Computed values

Task: estimate the GGA-PBEsol result for Zn$_{2}$Mn$_{3}$O$_{8}$ in C2/m.
Answer: maximum site-projected spin moment 2.427 Bohr magnetons

Task: estimate the vdW-DF-cx result for CsTiCl3 in P63/mmc (remark: doubtful: the k-mesh, or the interpolation on it, may be too coarse).
Answer: maximum site-projected spin moment 0.982 Bohr magnetons

Q: What does PBE+D3(BJ) give for ReMo2S6 in P3m1 (at 1 GPa) (remark: doubtful)?
A: The maximum site-projected spin moment is 0.000 Bohr magnetons.

Task: estimate the GGA-PBEsol result for NbFeBi in F-43m (on the lattice of NbFeSb).
Answer: maximum site-projected spin moment 0.000 Bohr magnetons, Poisson's ratio (Voigt–Reuss–Hill average) 0.342, longitudinal wave velocity of the polycrystalline aggregate 5.206 km/s, transverse acoustic velocity v$_{T}$ in polycrystalline form 2.552 km/s and elastic-constant Debye temperature T$_{D}$ 331.9 K